Simulation summary

| compound | symmetry | case | functional | result |
|---|---|---|---|---|
| alpha-silver(II) sulphate | C2/c, monoclinic | - | r²SCAN | volume 13.1 Å³/atom |
| Mg2GeTe4 | Fd-3m, cubic | - | r²SCAN+rVV10 | formation energy -0.49 eV/atom |
| MgGa2Al2O7 | P2_1/m, monoclinic | - | r²SCAN | formation energy -2.69 eV/atom |
| BaCa7Cd2O10 | R-3m | - | HSE06 | formation energy -2.53 eV/atom |
| CuMgBeInTe4 | I-4 | - | HSE06 | theoretical band gap 1.90 eV |
| TiSn3O8 | P2/c | interstitial H | the study of a defect in HSE06 (with r²SCAN+rVV10's lattice and size correction) | formation energy of interstitial H⁺ at the valence-band top, from H2 gas, by HSE06 -2.66 eV |
| ordered Hf0.5Zr0.5O2 | P2_12_12_1, orthorhombic | - | r²SCAN | formation energy -3.76 eV/atom |
| KZn2Ta2F15 | R-3c, rhombohedral | - | HSE06 | theoretical band gap 6.33 eV |